DFT results

[PBEsol] Cu2O5Se2Sr3Y2 (space group I4/mmm), using the Sr3Sc2Cu2O5Se2 cell parameters: CBM effective mass = 0.26 m_e
[r²SCAN] S5SeTeZn7 (space group R3m): volume per atom = 21 Å³/atom
[TPSS] LiO2Sb (space group P4/nmm): calculated direct gap E_g,dir = 1.103 eV
[LDA] CoI3 (space group C2/m) (remark: doubtful): CBM effective mass = 0.96 m_e